The point defect V(Si)^{0} (site 1 of 7) in ordered Sn0.3Si0.7 (Imm2) (simulation box of 30 atoms) was studied in HISS, where its density of states within about 0.4 eV of the Fermi level equals 0.157 states/eV per atom.
Nb5W2 (I4/mmm) was studied in DFT (PBEsol), where its density of states within about 0.4 eV of the Fermi level equals 0.946 states/eV per atom.
The point defect Mo(Nb)^{0} in Nb2W3Mo2 (R-3m) (simulation box of 28 atoms) was studied in DFT (LDA), where its density of states within about 0.4 eV of the Fermi level equals 0.473 states/eV per atom.
Ta6Zn7 (R-3m) was studied in N12, where its density of states within about 0.4 eV of the Fermi level equals 0.588 states/eV per atom.
Within PET-MAD-S 1.6 (machine-learned potential), BiSb3Si6S18 (P3) is found to have a volume of 26.9 Å³/atom.
Within DFT (r2SCAN), Y3Ru2Au (1 1 0) (P4/mmm) (t_film = 4.8 Å) (remark: doubtful) is found to have a density of states within about 0.2 eV of the Fermi level of 0.633 states/eV per atom.
Within DFT (LDA), a (001) film of MoCoNi2 (about 8 Å thick ({0001} on the underlying hexagonal axes)) is found to have a calculated band gap of 0.00 eV.
The point defect Bi(Te) in ordered BaSe0.5Te0.5 (R-3m) (site fraction 1/7) was studied in HSEsol, where its net spin moment of the cell equals 1 μB and its largest spin moment on one atom equals 0.340 μB.
SrZnGa (11-20) (P63/mmc) (t_film = 4.5 Å) was studied in HISS+SOC, where its calculated band gap equals 0.00 eV.
Within SevenNet-l3i5 (machine-learned potential), CuI2Br (P21/m) is found to have a shear modulus (Hill average) of 5.23 GPa, a Young's modulus (Hill average) of 13.92 GPa, a Poisson's ratio (Hill average) of 0.332, a longitudinal speed of sound in a polycrystal of 2.083 km/s, a transverse speed of sound in a polycrystal of 1.044 km/s and an elastic Debye temperature of 107.2 K.
Fe (0 0 1) (Fm-3m) (t_film = 6.8 Å) was studied in DFT (r2SCAN) (remark: doubtful: it includes the strain energy of another functional's geometry), where its surface energy equals 0.97 J/m2. Experiment gives Fe (phase not stated) a mean surface energy of 2.1 J/m² (generally measured just below melting point).
Within DFT (r2SCAN), the point defect P(Mg) in cubic Mg2Ge (site fraction 1/16) (remark: doubtful) is found to have a substitution energy of 2.39 eV.
CoPS (1 0 0) (P21/c) (t_film = 10.7 Å) was studied in DFT (r2SCAN), where its ionization potential equals 5.29 eV.
Within HISS+SOC, IrRhNi2 (I-4m2) is found to have a density of states within about 0.2 eV of the Fermi level of 0.631 states/eV per atom and a mean Fermi velocity of 4.262 10⁵ m/s.
TiNbNi (Ima2) was studied in PET-OMat-S (machine-learned potential), where its shear modulus (Hill average) equals 28.48 GPa, its Young's modulus (Hill average) equals 80.54 GPa, its Poisson's ratio (Hill average) equals 0.414, its longitudinal speed of sound in a polycrystal equals 5.172 km/s, its transverse speed of sound in a polycrystal equals 1.982 km/s and its elastic Debye temperature equals 270.0 K.
Within DFT (r2SCAN), the (0 1 0) face of gersdorffite-Pca21 (NiAsS) (t_film = 16.8 Å) is found to have a mean distance to the nearest neighbour of 2.293 Å, a distance between the film's outermost nuclei of 15.57 Å and a shortest distance between two atoms of 2.245 Å.
Within hybrid DFT (HSE06), Rh5NiAl4 (1 1 0) (P4/mmm) (t_film = 8.4 Å) is found to have a density of states within about 0.2 eV of the Fermi level of 0.279 states/eV per atom, a spin polarisation near the Fermi level of 2.40 % and a largest spin moment on one atom of 1.425 μB.
Within DFT (PBEsol), Mn2ZnAl (P4/mmm) is found to have a magnetic moment of 1.27 μB/atom.
A (110)-oriented slab of VRu (≈13 Å thick, Ru → Cu substitution at the outermost Ru sites) was studied in DFT (PBEsol), where its mean distance to the nearest neighbour equals 2.527 Å, its height between the outermost atoms equals 10.68 Å and its distance from a replaced site to the nearest atom of the rest of the film equals 2.552 Å.
Within DFT (r2SCAN), the point defect Zr(Sc) in ScNi4As2 (P42/mnm) (site fraction 1/4) is found to have a lattice constant a of 7.043 Å, a lattice constant c of 3.712 Å, a mean distance from the doped site to its 18 nearest neighbours of 3.020 Å and a change in volume per atom of -0.023 %.
The point defect V(Ir)^{0} in SrTaIr2Al (I-4m2) (simulation box of 25 atoms) was studied in DFT (PBEsol), where its density of states within about 0.4 eV of the Fermi level equals 0.722 states/eV per atom.
LuIrSn (10-10) (P-62m) (t_film = 12.9 Å) was studied in HSE12 (remark: doubtful), where its density of states within about 0.2 eV of the Fermi level equals 0.436 states/eV per atom.
Nb2MnSi2 (P4/mbm) was studied in MACE-MPA-0 (machine-learned potential) (remark: not the ground state), where its formation energy equals -0.51 eV/atom.
Within hybrid DFT (HSE06), Sc5Co2 (1 1 0) (C2/c) (t_film = 10.8 Å) (remark: doubtful: it includes the strain energy of another functional's geometry) is found to have a surface energy of 1.45 J/m2.